{"compound": "TiTaCrRu", "space_group": "P4mm", "method": "r2SCAN", "Ti 3d electron count per atom (filled states)": 2.8, "titanium 3d band centre (filled states only, Fermi level at zero) [eV]": -1.85, "Ta 5d electron count per atom (filled states)": 3.9, "tantalum 5d band centre (filled states only, Fermi level at zero) [eV]": -2.72, "Cr 3d electron count per atom (filled states)": 5.2, "chromium 3d band centre (filled states only, Fermi level at zero) [eV]": -1.56}
{"compound": "W₂Co₃Ir₃", "space_group": "Pm", "method": "r2SCAN", "resistivity–mean free path product along the worst axis [×10⁻¹⁶ Ω m²]": 33.2}
{"compound": "K₃Re₂OBr₁₀", "space_group": "I422", "method": "r2SCAN+rVV10", "E_form [eV atom⁻¹]": -1.1}
{"compound": "Hf₂V₂Rh", "space_group": "I4/mmm", "method": "r2SCAN", "E_form [eV atom⁻¹]": -0.4}